First-principles data

| Formula | Space group | Functional | Remark | Formation energy per atom [eV atom⁻¹] |
|---|---|---|---|---|
| Co1 Ru9 | P-6m2 | PET-OMat-S (machine-learned potential) | - | 0.03 |
| C2 In1 Sn1 Ta4 | P-6m2 | DFT-LDA | doubtful: it includes the strain energy of another functional's geometry | -0.45 |